Computed values

| compound | symmetry | theory | result |
|---|---|---|---|
| Th2Ta6O19 | P63/mcm | DFT-r2SCAN | average Bader charge of Th 2.81 e; average Bader charge of Ta 3.07 e; average Bader charge of O -1.27 e |
| La4CoPd | C2/c | DFT-r2SCAN | average Bader charge of La 0.84 e; average Bader charge of Co -1.45 e; average Bader charge of Pd -1.92 e |
| SrMg3Ni | Pm-3m | DFT-r2SCAN | average Bader charge of Sr 1.21 e; average Bader charge of Mg 1.10 e; average Bader charge of Ni -4.53 e |
| YPd4As2 | P42/mnm | DFT-r2SCAN | average Bader charge of Y 1.82 e; average Bader charge of Pd -0.25 e; average Bader charge of As -0.40 e |
| MoSb2S | C2/m | DFT-r2SCAN | average Bader charge of Mo 0.88 e; average Bader charge of Sb -0.05 e; average Bader charge of S -0.78 e |
| C16H16I2O14Zn2 | C2 | r2SCAN+rVV10 | average Bader charge of Zn 1.44 e; average Bader charge of H 0.49 e; average Bader charge of C 0.40 e; average Bader charge of O -1.25 e; average Bader charge of I 0.13 e |
| Sr2CuAgN | P4/mmm | DFT-r2SCAN | average Bader charge of Sr 1.33 e; average Bader charge of Cu 0.11 e; average Bader charge of Ag -1.17 e; average Bader charge of N -1.61 e |
| Ti2Fe2CoPtAl2 | P-4m2 | DFT-r2SCAN | average Bader charge of Ti 1.39 e; average Bader charge of Fe -1.00 e; average Bader charge of Co -1.63 e; average Bader charge of Pt -2.60 e; average Bader charge of Al 1.72 e |
| FeIr2Pt | I-4m2 | DFT-r2SCAN | average Bader charge of Fe 0.91 e; average Bader charge of Ir -0.24 e; average Bader charge of Pt -0.44 e |
| Tl2SnBr6 | I4/m | r2SCAN+rVV10 | average Bader charge of Tl 0.74 e; average Bader charge of Sn 1.79 e; average Bader charge of Br -0.55 e |
| ScSe | P63/mmc | DFT-r2SCAN | average Bader charge of Sc 1.56 e; average Bader charge of Se -1.56 e |
| TlAg6O8(NO3) | Fmm2 | DFT-r2SCAN | average Bader charge of Tl 1.60 e; average Bader charge of Ag 1.08 e; average Bader charge of N 0.87 e; average Bader charge of O -0.81 e |
| NaLu(CO3)2 | C2/c | DFT-r2SCAN | average Bader charge of Na 0.91 e; average Bader charge of Lu 2.32 e; average Bader charge of C 2.40 e; average Bader charge of O -1.34 e |
| tetradymite (Bi14Te13S8) | - | r2SCAN+rVV10 | average Bader charge of Bi 0.97 e; average Bader charge of Te -0.45 e; average Bader charge of S -0.96 e |
| Mg2Ir5SnSi2 | P4/mbm | DFT-r2SCAN | average Bader charge of Mg 1.68 e; average Bader charge of Ir -1.40 e; average Bader charge of Sn 0.83 e; average Bader charge of Si 1.40 e |
| Ba3Ga4 | Immm | DFT-r2SCAN | average Bader charge of Ba 1.14 e; average Bader charge of Ga -0.86 e |